AgPt2Cu in Pmmm was studied in DFT-HSE06, where its formation energy equals -0.04 eV/atom. Rb4AuCl3 in Cmmm was studied in DFT-r2SCAN, where its formation energy equals -1.73 eV/atom. Within SevenNet-0 (machine-learned potential), cubic FeGa in Pm-3m is found to have a formation energy of -0.14 eV/atom. BaSrPt2Ga2Sn4 in Amm2 was studied in DFT-r2SCAN, where its formation energy equals -0.72 eV/atom.